Computed values

Compound, Space group, Case, Theory, Result, observed
GaLiAsCl, #24, under biaxial strain of +2% in the (010) plane, PET-MAD-S 1.6+D3(BJ) (machine-learned potential), lowest Γ-point phonon frequency excluding acoustic modes (imaginary reported as negative) 66.54 cm^-1, -
TiZrSr₂O₆, #38, -, MACE-MPA-0 (machine-learned potential), lowest Γ-point phonon frequency excluding acoustic modes (imaginary reported as negative) -234.6 cm^-1, -
ZrSiO₄ (zirconium silicate), #216, under biaxial strain of -0.5% in the (110) plane, SevenNet-0 (machine-learned potential), lowest Γ-point phonon frequency excluding acoustic modes (imaginary reported as negative) 30.59 cm^-1, -
AgCuAl, P3m1, at 3 GPa, DFT-r2SCAN, lowest Γ-point phonon frequency excluding acoustic modes (imaginary reported as negative) 82.91 cm^-1, -
trigonal selenium, #152, -, DFT-PBE, lowest Γ-point phonon frequency excluding acoustic modes (imaginary reported as negative) 91.34 cm^-1, -
NbTaCN, #25, -, DFT-PBE, lowest Γ-point phonon frequency excluding acoustic modes (imaginary reported as negative) 163.2 cm^-1, -
wurtzite AlAs, P63mc, +1% biaxial strain in the (0001) plane, DFT-PBE, lowest Γ-point phonon frequency excluding acoustic modes (imaginary reported as negative) 71.15 cm^-1; average ε∞ 9.580; static refractive index n(0) averaged over directions 3.095, "unstrained AlAs (F-43m): electronic permittivity 8.16 (300 K); unstrained AlAs (zincblende, F-43m): refractive index 3.178 (300 K)"
Al₂CuPd, #164, -, PET-OMAD-S (machine-learned potential), lowest Γ-point phonon frequency excluding acoustic modes (imaginary reported as negative) 140.8 cm^-1, -
AlC, P63/mmc, -, PET-OMAD-S (machine-learned potential), lowest Γ-point phonon frequency excluding acoustic modes (imaginary reported as negative) 132.9 cm^-1, -
β-molybdenum digermanide, #139, under biaxial strain of +0.5% in the (001) plane, PET-MAD-S 1.6 (machine-learned potential), lowest Γ-point phonon frequency excluding acoustic modes (imaginary reported as negative) 178.3 cm^-1, -
WSSe, -, "atomically thin sheet, biaxial strain ε∥ = +2%", DFT-r2SCAN, lowest Γ-point phonon frequency excluding acoustic modes (imaginary reported as negative) 199.4 cm^-1, -
Ru₃PbO₈, #65, -, GFN1-xTB (tight binding), lowest Γ-point phonon frequency excluding acoustic modes (imaginary reported as negative) 105.5 cm^-1, -
TaNb, #123, -, DFT (LDA), lowest Γ-point phonon frequency excluding acoustic modes (imaginary reported as negative) 118.0 cm^-1, -
Zr₂PbCaS₆, #25, -, PET-MAD-S 1.6 (machine-learned potential), lowest Γ-point phonon frequency excluding acoustic modes (imaginary reported as negative) 19.29 cm^-1, -
Sn₂PbBaO₆, #38, -, MACE-MPA-0 (machine-learned potential), lowest Γ-point phonon frequency excluding acoustic modes (imaginary reported as negative) -41.54 cm^-1, -
2H-silicon, -, -, LAK, lowest Γ-point phonon frequency excluding acoustic modes (imaginary reported as negative) 134.5 cm^-1, -